Compound; System; Method; Remark; Result
M-phase (P21/c) ZrO2 (101) film with 7 layers of metal ions and vacuum on both sides; clean slab; one-shot HSE06 on r2SCAN+rVV10 orbitals and geometries; "not checked against measurements; the k-mesh can miss a band edge"; "average ionization potential of the two surfaces 7.13 eV; electron affinity averaged over both surfaces 1.49 eV; computed band gap (counting any surface states) 5.65 eV"
slab model of the orthorhombic Pca21 HfO2 (111) surface (free-standing, 8 cation layers); polar axis ∥ c, double-sided H2O adsorption at 4 per 45 Å² per face; r2SCAN+rVV10; "the same calculation in HSE06 missed its lab check; some molecules are loosely bound and turn easily; sensitive to the arrangement of H; the k-mesh can miss a band edge"; "ionisation potential from the bulk valence band maximum at the positively polarised face 4.28 eV; ionization energy (IE) from the bulk VBM at the face with negative polarization charge 7.46 eV"
t-Hf0.5Zr0.5O2 (110) slab in vacuum (P42/nmc, 6 cation layers); indices based on a 3.6 × 3.6 × 5.2 Å unit cell, layered Hf/Zr ordering, 2 adsorbed H2O per face, 26 Å² surface cell; one-shot HSE06 on r2SCAN+rVV10 orbitals and geometries; "this method missed its lab check; it may have no barrier to the lower form; sensitive to the arrangement of H; only metastable; the k-mesh can miss a band edge"; ionisation potential from the bulk valence band maximum averaged over the two faces 6.75 eV